ordered TiOs2Sn0.5Si0.5(2 0 1) (P4/mmm, no. 123) / r2SCAN / surface energy σ 2.75 J m-2
Be3 Te4 Zn1(2 3 0) (Pmn21, no. 31) / r2SCAN / surface energy σ 0.35 J m-2
Cd2 Cl6 Ru1(2 0 1) (C2/m, no. 12) / r2SCAN+rVV10 / surface energy σ 0.25 J m-2
Ge3 Hf5 Si1(0001) (P63/mcm, no. 193) / r2SCAN / surface energy σ 1.94 J m-2
TaZnGa2 (I-4m2), (112) surface / r2SCAN / surface energy σ 1.61 J m-2
Al2 Ge2 Tm1(0001) (P63/mmc, no. 194) / r2SCAN / surface energy σ 0.72 J m-2
Ca2 Cl1 P1(1 0 0) (Fd-3m, no. 227) / r2SCAN / surface energy σ 0.48 J m-2
pyrochlore Pb2Gd2O7(1 1 1) / r2SCAN (remark: may be polar) / surface energy σ 1.05 J m-2
LaBiO3 (Pnma), (010) surface / r2SCAN (remark: perhaps lowered by a distortion) / surface energy σ 0.35 J m-2
I3 O1 Pa1(0 1 1) (Cmcm, no. 63) / r2SCAN+rVV10 / surface energy σ 0.19 J m-2
Fe1 N4 V3(10-18) (P63/mmc, no. 194) / r2SCAN / surface energy σ 2.58 J m-2
Cs3In(O2)3 (R32), (0001) surface / r2SCAN / surface energy σ 0.19 J m-2
beta-Ni(OH)2(0001) / r2SCAN+U+rVV10 / surface energy σ 0.35 J m-2
double perovskite Ca2InTaO6(0 0 1) / r2SCAN / surface energy σ 1.32 J m-2
BaAuSb (P63/mmc), (11-23) surface / r2SCAN / surface energy σ 0.62 J m-2
Ag1 Sn1 Yb1(0001) (P-6m2, no. 187) / r2SCAN / surface energy σ 1.09 J m-2